First-principles data

Task: estimate the transition-state theory on HSE06-D3(BJ)//r2SCAN+rVV10 with a ωB97M-V cluster correction result for the reaction F* + H* → HF(g) (recombinative desorption) at neighbouring atoms of two dimers in one row (Ge-F and Ge-H) on otherwise H-saturated Si(001)(2×1) (surface cell area 2.36 nm²) (remark: r2SCAN+rVV10 missed its lab check on barriers; a state with two lone dangling bonds may have a lower, spin-polarized form; the products lie above the transition state).
Answer: log10 of the rate constant of crossing the barrier in s⁻¹ (400 °C) -1.7, log10 of the rate constant of crossing the barrier in s⁻¹ (600 °C) 1.7, log10 of the rate constant of crossing the barrier in s⁻¹ (800 °C) 3.8 and log10 of the rate constant of crossing the barrier in s⁻¹ (1000 °C) 5.3

Task: estimate the transition-state theory on rev-vdW-DF2//r2SCAN+rVV10 result for the etch step (*Si)2SiCl2 → the surface without it + SiCl2(g) (SiCl2 leaving; once the site has reacted with 1 HCl) on Si(111) capped by a monolayer of Cl, one on each topmost Si (surface unit cell of 1.15 nm²) (remark: r2SCAN+rVV10 missed its lab check on barriers; includes the strain of a crowded layer; the products lie above the transition state).
Answer: log10 of the rate constant of crossing the barrier in s⁻¹ (25 °C) -13.1, log10 of the rate constant of crossing the barrier in s⁻¹ (250 °C) -1.2 and log10 of the rate constant of crossing the barrier in s⁻¹ (600 °C) 5.2

Task: estimate the transition-state theory on HSE06-D3(BJ)//r2SCAN+rVV10 result for the reaction O-TaCl4* + BEt3 → O-TaEtCl3* + BEt2Cl (ligand swap with a co-reactant; following O-H* + TaCl5 → O-TaCl4* + HCl; the grafted Ta is bonded to one O and one OH of the surface) on low-cristobalite SiO$_{2}$(101) with 4.9 single silanol groups per square nanometre (surface cell area 1.63 nm²) (remark: not checked against measurements; a higher saddle may lie on the way).
Answer: log10 of the rate constant of crossing the barrier in s⁻¹ (from the adsorbed state, 100 °C) -1.9, log10 of the rate constant of crossing the barrier in s⁻¹ (from the adsorbed state, 200 °C) 1.2, log10 of the rate constant of crossing the barrier in s⁻¹ (from the adsorbed state, 300 °C) 3.2 and log10 of the rate constant of crossing the barrier in s⁻¹ (from the adsorbed state, 400 °C) 4.6

Task: estimate the transition-state theory on RPBE//r2SCAN+rVV10 result for the reaction C (second layer) + Si (top layer) → C (top layer) + Si (second layer) (direct exchange between the top two layers; the two bonded atoms swap places directly, with no adatom or vacancy to help) on 2×1-reconstructed clean Si(001) (surface cell area 2.36 nm²) (remark: not checked against measurements; a bare dimer is flat rather than buckled in some state; a structure isn't fully relaxed; its electronic state is in doubt).
Answer: log10 of the rate constant of crossing the barrier in s⁻¹ (from an intermediate, 400 °C) -0.6, log10 of the rate constant of crossing the barrier in s⁻¹ (from an intermediate, 600 °C) 2.6, log10 of the rate constant of crossing the barrier in s⁻¹ (from an intermediate, 800 °C) 4.6 and log10 of the rate constant of crossing the barrier in s⁻¹ (from an intermediate, 1000 °C) 6.0

Task: estimate the transition-state theory on HSE06-D3(BJ)//r2SCAN+rVV10 result for the reaction N-MoCl4* + NH3 + NH3 → N-MoCl3(NH2)* + NH3·HCl (co-reactant's ligand exchange; following N-H* + MoCl5 → N-MoCl4* + HCl; the grafted Mo is bonded to one N of the surface; one surface proton has also moved) on β-Si$_{3}$N$_{4}$(0001) with mixed NH$_{2}$ (6.0 per nm²) and NH (6.0 per nm²) termination (surface cell area 1.50 nm²) (remark: r2SCAN+rVV10 missed its lab check on barriers; the products lie above the transition state; the saddle may be that of another motion).
Answer: log10 of the rate constant of crossing the barrier in s⁻¹ (from the adsorbed state, 100 °C) -0.8, log10 of the rate constant of crossing the barrier in s⁻¹ (from the adsorbed state, 200 °C) 1.8, log10 of the rate constant of crossing the barrier in s⁻¹ (from the adsorbed state, 300 °C) 3.5 and log10 of the rate constant of crossing the barrier in s⁻¹ (from the adsorbed state, 400 °C) 4.7

Q: What does transition-state theory on rev-vdW-DF2//r2SCAN+rVV10 give for the reaction SiH4(g) → SiH3* + H* (dissociative adsorption) at the two atoms of one dimer (bare Si and bare Si) on clean Si(001)-2×1, with one Sn atom in the nearest like top site that isn't bonded to the site (2.36 nm² cell) (remark: r2SCAN+rVV10 missed its lab check on barriers)?
A: The log10 of the rate constant of crossing the barrier in s⁻¹ (from the adsorbed state, 800 °C) is 10.5.

Q: What does transition-state theory on rev-vdW-DF2//r2SCAN+rVV10 give for the reaction O-H* + AlCl3 → O-AlCl2* + HCl (first ligand exchange) on La$_{2}$O$_{3}$ (0001) (hexagonal, hydroxylated, 10.0 OH/nm²) (surface cell area 1.20 nm²) (remark: r2SCAN+rVV10 missed its lab check on barriers; the products lie above the transition state; the saddle may be that of another motion)?
A: The log10 of the rate constant of crossing the barrier in s⁻¹ (from an intermediate, 100 °C) is -2.2, the log10 of the rate constant of crossing the barrier in s⁻¹ (from an intermediate, 200 °C) is 1.2, the log10 of the rate constant of crossing the barrier in s⁻¹ (from an intermediate, 300 °C) is 3.4 and the log10 of the rate constant of crossing the barrier in s⁻¹ (from an intermediate, 400 °C) is 5.0.

Task: estimate the transition-state theory on r2SCAN+rVV10 result for the reaction O-H* + MgCp2 → O-Mg(C5H5)* + CpH (first ligand exchange) on hydroxylated α-Al$_{2}$O$_{3}$(0001) surface (15.3 bridging OH nm⁻²) (surface cell area 1.37 nm²) (remark: this method missed its lab check on barriers; a higher saddle may lie on the way).
Answer: log10 of the rate constant of crossing the barrier in s⁻¹ (from the adsorbed state, 100 °C) 1.7, log10 of the rate constant of crossing the barrier in s⁻¹ (from the adsorbed state, 200 °C) 4.0, log10 of the rate constant of crossing the barrier in s⁻¹ (from the adsorbed state, 300 °C) 5.5 and log10 of the rate constant of crossing the barrier in s⁻¹ (from the adsorbed state, 400 °C) 6.6

Q: What does transition-state theory on HSE06-D3(BJ)//r2SCAN+rVV10 give for the etch step *Al + *NH2 + HF(g) + HF(g) → *Al-F + HF(g) + NH3(g) (HF turning NH2 into NH3, with a second HF as the proton's relay) on AlN(10$\bar{1}$0) surface with one NH$_{2}$ on every surface Al atom and one H on every surface N atom (0.93 nm² supercell) (remark: not checked against measurements; a higher saddle may lie on the way; the saddle covers only a later part of the step)?
A: The log10 of the rate constant of crossing the barrier in s⁻¹ (from the start of the path, 25 °C) is 2.4, the log10 of the rate constant of crossing the barrier in s⁻¹ (from the start of the path, 250 °C) is 6.7 and the log10 of the rate constant of crossing the barrier in s⁻¹ (from the start of the path, 600 °C) is 9.0.